{"formula": "LiOsPt₂ intermetallic", "sg": "#187", "xc": "r²SCAN", "net magnetization [Bohr magnetons per atom]": 0.0}
{"formula": "SrBe₂N₂ (strontium beryllium nitride)", "sg": "#140", "xc": "r²SCAN", "net magnetization [Bohr magnetons per atom]": 0.0}
{"formula": "Sc2HgH2", "sg": "I4/mmm", "xc": "PBEsol", "net magnetization [Bohr magnetons per atom]": 0.0}
{"formula": "Li₂HgCl₄ (lithium mercury chloride)", "sg": "#121", "xc": "LDA", "net magnetization [Bohr magnetons per atom]": 0.0}
{"formula": "roquesite (copper indium disulfide)", "xc": "r2SCAN+rVV10", "net magnetization [Bohr magnetons per atom]": 0.0}
{"formula": "K2BeF4", "sg": "Pnma", "xc": "r2SCAN+rVV10", "net magnetization [Bohr magnetons per atom]": 0.0}
{"formula": "InCsCl₂F₂", "sg": "#123", "xc": "r²SCAN", "net magnetization [Bohr magnetons per atom]": 0.0}
{"formula": "ordered K₀.₅Na₀.₅H", "sg": "#166", "xc": "rev-vdW-DF2", "net magnetization [Bohr magnetons per atom]": 0.0}
{"formula": "Sn₇Mo₃Se₆ (tin molybdenum selenide)", "sg": "#187", "xc": "r2SCAN+rVV10", "net magnetization [Bohr magnetons per atom]": 0.0}
{"formula": "CsZnPS4", "sg": "I222", "xc": "r2SCAN+rVV10", "net magnetization [Bohr magnetons per atom]": 0.0}
{"formula": "SiO2", "sg": "R-3", "xc": "r²SCAN", "net magnetization [Bohr magnetons per atom]": 0.0}
{"formula": "La₂TeI", "sg": "#166", "xc": "r2SCAN+rVV10", "net magnetization [Bohr magnetons per atom]": 0.0}